Calculated properties

According to DFT (r2SCAN), YbAlO₃ perovskite (T = 600 K) has an intragrain lattice thermal conductivity along a for a grain size of 100 nm of 3.5 W/(m·K), a b-axis lattice thermal conductivity of a single 100 nm grain of 4.1 W/(m·K) and a single-grain lattice thermal conductivity κl (c axis, 100 nm grain) of 3.8 W/(m·K).

According to DFT (r2SCAN), RbCuO₂ (Cmcm) (T = 300 K) has an intragrain lattice thermal conductivity along a for a grain size of 100 nm of 1.0 W/(m·K), a b-axis lattice thermal conductivity of a single 100 nm grain of 1.6 W/(m·K) and a single-grain lattice thermal conductivity κl (c axis, 100 nm grain) of 11 W/(m·K).

According to DFT (r2SCAN), MgZrNi₂Sb₂ (I4̄2d) (T = 600 K) has an intragrain lattice thermal conductivity along a for a grain size of 100 nm of 3.1 W/(m·K), a b-axis lattice thermal conductivity of a single 100 nm grain of 3.1 W/(m·K) and a single-grain lattice thermal conductivity κl (c axis, 100 nm grain) of 2.9 W/(m·K).

According to r²SCAN+rVV10, AgAl₃As₂Te₂ (P4̄m2) (T = 600 K) has an intragrain lattice thermal conductivity along a for a grain size of 100 nm of 1.5 W/(m·K), a b-axis lattice thermal conductivity of a single 100 nm grain of 1.5 W/(m·K) and a single-grain lattice thermal conductivity κl (c axis, 100 nm grain) of 0.42 W/(m·K).

At the DFT (r2SCAN) level, SrMg₂WN₄ (Pmn2₁) (T = 600 K) shows an intragrain lattice thermal conductivity along a for a grain size of 100 nm of 3.9 W/(m·K), a b-axis lattice thermal conductivity of a single 100 nm grain of 2.1 W/(m·K) and a single-grain lattice thermal conductivity κl (c axis, 100 nm grain) of 2.9 W/(m·K).

According to r²SCAN+U, SrLaNiO₄ (Cmcm) (T = 300 K) has an intragrain lattice thermal conductivity along a for a grain size of 100 nm of 3.6 W/(m·K), a b-axis lattice thermal conductivity of a single 100 nm grain of 2.3 W/(m·K) and a single-grain lattice thermal conductivity κl (c axis, 100 nm grain) of 3.7 W/(m·K).

According to DFT (r2SCAN), x-Ca2SiO4 (P21/c) (at 300 K) has an intragrain lattice thermal conductivity along a for a grain size of 100 nm of 1.3 W/(m·K), a b-axis lattice thermal conductivity of a single 100 nm grain of 1.2 W/(m·K) and a single-grain lattice thermal conductivity κl (c axis, 100 nm grain) of 1.2 W/(m·K).

At the DFT (r2SCAN) level, Sr2Mn2O4Se (Pnma) (at 300 K) shows an intragrain lattice thermal conductivity along a for a grain size of 100 nm of 2.9 W/(m·K), a b-axis lattice thermal conductivity of a single 100 nm grain of 2.3 W/(m·K) and a single-grain lattice thermal conductivity κl (c axis, 100 nm grain) of 1.7 W/(m·K).

According to r²SCAN+rVV10, Mg₂Al₂S₅ (P3̄m1) (T = 300 K) has an intragrain lattice thermal conductivity along a for a grain size of 100 nm of 10 W/(m·K), a b-axis lattice thermal conductivity of a single 100 nm grain of 10 W/(m·K) and a single-grain lattice thermal conductivity κl (c axis, 100 nm grain) of 0.72 W/(m·K).

At the r²SCAN+U level, Ba3CoRu2O9 (Cmcm) (at 300 K) shows an intragrain lattice thermal conductivity along a for a grain size of 100 nm of 2.6 W/(m·K), a b-axis lattice thermal conductivity of a single 100 nm grain of 2.7 W/(m·K) and a single-grain lattice thermal conductivity κl (c axis, 100 nm grain) of 2.5 W/(m·K).

According to r²SCAN+rVV10, Zn₄(P₂S₆)₃ (C2/m) (T = 300 K) has an intragrain lattice thermal conductivity along a for a grain size of 100 nm of 1.0 W/(m·K), a b-axis lattice thermal conductivity of a single 100 nm grain of 1.6 W/(m·K) and a single-grain lattice thermal conductivity κl (c axis, 100 nm grain) of 0.64 W/(m·K).

According to DFT (r2SCAN), Mo₉Se₁₁ (P6₃/m) (T = 300 K) (remark: metallic, and in good metals electrons carry most of the heat; the lattice part leaves out scattering by electrons, so may be too high) has an intragrain lattice thermal conductivity along a for a grain size of 100 nm of 0.86 W/(m·K), a b-axis lattice thermal conductivity of a single 100 nm grain of 0.86 W/(m·K) and a single-grain lattice thermal conductivity κl (c axis, 100 nm grain) of 1.9 W/(m·K).

According to DFT (r2SCAN), Ag₂CuSbS₄ (I4̄2m) (T = 300 K) has an intragrain lattice thermal conductivity along a for a grain size of 100 nm of 0.88 W/(m·K), a b-axis lattice thermal conductivity of a single 100 nm grain of 0.88 W/(m·K) and a single-grain lattice thermal conductivity κl (c axis, 100 nm grain) of 0.53 W/(m·K).

According to DFT (r2SCAN), Lu₆RuO₁₂ (R3̄) (T = 300 K) (remark: metallic, and in good metals electrons carry most of the heat; the lattice part leaves out scattering by electrons, so may be too high) has an intragrain lattice thermal conductivity along a for a grain size of 100 nm of 2.0 W/(m·K), a b-axis lattice thermal conductivity of a single 100 nm grain of 2.0 W/(m·K) and a single-grain lattice thermal conductivity κl (c axis, 100 nm grain) of 2.4 W/(m·K).

According to r²SCAN+U, SrMoSbO₆ (P3̄1c) (T = 600 K) has an intragrain lattice thermal conductivity along a for a grain size of 100 nm of 1.9 W/(m·K), a b-axis lattice thermal conductivity of a single 100 nm grain of 1.9 W/(m·K) and a single-grain lattice thermal conductivity κl (c axis, 100 nm grain) of 1.1 W/(m·K).

According to DFT (r2SCAN), Sr2YMnS5 (Cmc21) (at 600 K) has an intragrain lattice thermal conductivity along a for a grain size of 100 nm of 1.2 W/(m·K), a b-axis lattice thermal conductivity of a single 100 nm grain of 0.43 W/(m·K) and a single-grain lattice thermal conductivity κl (c axis, 100 nm grain) of 0.54 W/(m·K).

According to DFT (r2SCAN), SrAgO₂ (C2/m) (T = 600 K) has an intragrain lattice thermal conductivity along a for a grain size of 100 nm of 2.7 W/(m·K), a b-axis lattice thermal conductivity of a single 100 nm grain of 2.1 W/(m·K) and a single-grain lattice thermal conductivity κl (c axis, 100 nm grain) of 2.0 W/(m·K).

At the r²SCAN+U level, LiNi₂P₃O₁₀ (P2₁/m) (T = 600 K) shows an intragrain lattice thermal conductivity along a for a grain size of 100 nm of 2.4 W/(m·K), a b-axis lattice thermal conductivity of a single 100 nm grain of 2.2 W/(m·K) and a single-grain lattice thermal conductivity κl (c axis, 100 nm grain) of 2.8 W/(m·K).

According to DFT (r2SCAN), Sm₂SiO₄Se (Pbcm) (T = 600 K) has an intragrain lattice thermal conductivity along a for a grain size of 100 nm of 1.2 W/(m·K), a b-axis lattice thermal conductivity of a single 100 nm grain of 1.7 W/(m·K) and a single-grain lattice thermal conductivity κl (c axis, 100 nm grain) of 1.2 W/(m·K).

According to r²SCAN+U, CuCoO₃ (R3̄) (T = 300 K) has an intragrain lattice thermal conductivity along a for a grain size of 100 nm of 17 W/(m·K), a b-axis lattice thermal conductivity of a single 100 nm grain of 17 W/(m·K) and a single-grain lattice thermal conductivity κl (c axis, 100 nm grain) of 18 W/(m·K).

According to r²SCAN+rVV10, LaMg₃Sb₃ (R3̄) (T = 600 K) has an intragrain lattice thermal conductivity along a for a grain size of 100 nm of 1.1 W/(m·K), a b-axis lattice thermal conductivity of a single 100 nm grain of 1.1 W/(m·K) and a single-grain lattice thermal conductivity κl (c axis, 100 nm grain) of 1.4 W/(m·K).

At the r²SCAN+rVV10 level, Ag2MnGaSe4 (I-4) (at 300 K) (remark: metallic, and in good metals electrons carry most of the heat; the lattice part leaves out scattering by electrons, so may be too high) shows an intragrain lattice thermal conductivity along a for a grain size of 100 nm of 0.79 W/(m·K), a b-axis lattice thermal conductivity of a single 100 nm grain of 0.79 W/(m·K) and a single-grain lattice thermal conductivity κl (c axis, 100 nm grain) of 0.74 W/(m·K).

According to r²SCAN+rVV10, CsCeCuS₃ (Cmcm) (T = 300 K) has an intragrain lattice thermal conductivity along a for a grain size of 100 nm of 2.5 W/(m·K), a b-axis lattice thermal conductivity of a single 100 nm grain of 0.77 W/(m·K) and a single-grain lattice thermal conductivity κl (c axis, 100 nm grain) of 2.1 W/(m·K).

According to DFT (r2SCAN), BeAl₂SiN₄ (I4̄2m) (T = 600 K) has an intragrain lattice thermal conductivity along a for a grain size of 100 nm of 28 W/(m·K), a b-axis lattice thermal conductivity of a single 100 nm grain of 28 W/(m·K) and a single-grain lattice thermal conductivity κl (c axis, 100 nm grain) of 29 W/(m·K).